DFT results

We ran PET-OMAD-S (machine-learned potential) on γ-germanium nitride ([001] axis strained uniaxially by +1.5%) and found that its atomic volume is 10.0 Å³/atom. We ran EAM (force field) on hcp gold (space group P6₃/mmc) (ε_biax = -0.8% in the (11-20) plane) and found that its softest optical mode frequency at q = 0 (negative if unstable) is 49.45 cm⁻¹. When CsCl-type AuY is calculated with DFT (PBEsol), the density of states within about 0.2 eV of the Fermi energy is 0.607 states/eV per atom, the average Fermi velocity is 6.101 10⁵ m/s and the melting point is 1827 K. As measured, AuY (Pm-3m) has a melting point of 1873 K (B2). When trigonal Sn₄SeTe₇ (space group P3m1) is calculated with r2SCAN meta-GGA (remark: doubtful: it includes the strain energy of another functional's geometry), the ΔHf is -0.03 eV/atom.